BaCa2Zn2Ga2 (R-3m), (11-20) face, 6.8 Å film; PET-MAD-S 1.6 (machine-learned potential); γ_surf: 0.8 J/m²